aqueous-phase scission of the silicon–oxygen bond in Si(OH)3-OSi(OH)3 (a molecular model for SiO2) by H3PO4, 1 M etchant, 2 more waters treated explicitly, associative channel; PBE0-D3(BJ)/SMD//B3LYP-D4 (remark: this method missed its lab check); Gibbs energy barrier at 25 °C (largest rise from the reactants or any minimum reached first) 79.9 kJ/mol; log10 of the Eyring rate per bond in s⁻¹ (25 °C, 1 mol/L of etchant) -1.2
aqueous-phase scission of the gallium–antimony bond in Ga(OH)2(H2O)-SbH2 (a molecular model for GaSb) by HBr, 3 extra explicit H2O, [preassociated etchant] = 1 M, via initial coordination of the entering group to the metal; PBE0-D3(BJ)/SMD//B3LYP-D4 (remark: this method missed its lab check; the metal has fewer neighbors than in many solids, so may react far more easily than its film; the metal may hold too few waters; ωB97M-V's barriers on metals are below measured ones); Gibbs energy barrier at 25 °C (largest rise from the reactants or any minimum reached first) 100.1 kJ/mol; log10 of the Eyring rate per bond in s⁻¹ (25 °C, 1 mol/L of preassociated etchant) -4.8